[DFT-HSE06] SrZrO3 (Imma): computed Eg = 5.16 eV
[DFT-PBEsol] CuAt (F-43m, cubic) (remark: without LO-TO splitting): highest-frequency Γ mode without LO–TO splitting = 130 cm^-1
[optB86b-vdW] YSc2In3 (P4/mmm, tetragonal): density of states N(E) averaged over approximately EF ± 0.2 eV = 0.618 states/eV per atom
[DFT-r2SCAN] Cs2CaBrClI2 (Immm, orthorhombic): maximum zone-centre vibrational frequency of the computational cell = 246.2 cm^-1, mixing energy relative to Cs2CaCl2I2 and Cs2CaBr2I2 in the I4/mmm structure = 0.825 meV per atom
[DFT-HSE06] ordered Ba0.5Ca0.5Se (P4/mmm, tetragonal): computed Eg = 2.90 eV
[HISS] GeS2 (germanium disulfide) (I-42d, tetragonal): computed smallest direct gap = 4.595 eV
[DFT-PBEsol] WMoSn (I4/mmm, tetragonal), pressurized to 4.5 GPa: computed Eg = 0.00 eV
[PET-OMAD-S (machine-learned potential)] MgCd2S2Te (P3m1): atomic volume = 27.0 A^3/atom
[DFT-PBEsol] Ge4SSeTe2 (R-3m, rhombohedral): formation energy = -0.16 eV atom⁻¹
[HISS] AlB4P5 (R3m): atomic volume = 13.0 A^3/atom
[DFT-r2SCAN] Pd2PtAg (P4/mmm, tetragonal): lowest Γ-point phonon frequency excluding acoustic modes (imaginary reported as negative) = 81.17 cm^-1
[DFT-PBEsol] BeCdSn2As4 (I-4, tetragonal): compression modulus = 60 GPa